First-principles data

Within PBEsol, Sc3Hf3MnTeSe (space group P-6, hexagonal) (collinear AFM, moments changing sign from one (10-10) plane to the next) is found to have an average DOS within approximately ±0.4 eV of the Fermi level of 0.874 states/eV per atom, a largest atomic spin magnetic moment of 0.000 μ_B and an energy relative to the FM-initialized state of -31.64 meV per Mn atom.
C16H8Br8GaS4Se8 (space group C2/c, monoclinic) (under uniaxial strain of +0.5% in the [001] direction) was studied in LDA, where its average DOS within approximately ±0.4 eV of the Fermi level equals 0.072 states/eV per atom.